compound	space group	case	functional	result
intermetallic Y4Cu2ZnGa	#166	gallium-site tin (SnGa), 1/4 substitution	GGA-PBEsol	DOS within ~0.4 eV of EF 0.852 states/eV per atom
Ba3Sr3SnPb2Ge3	C2	-	PET-OMAD-S (machine-learned potential)	VRH shear modulus G 16.13 GPa; VRH Young's modulus 40.82 GPa; frequency of the highest optical mode at Γ in the computed cell 162.3 cm⁻¹; ΔE_mix vs. Amm2 BaSrSnGe and Amm2 BaSrPbGe 0.164 meV per atom; polycrystalline Poisson's ratio ν (Hill average) 0.265; longitudinal sound speed in the polycrystalline material 2.939 km s⁻¹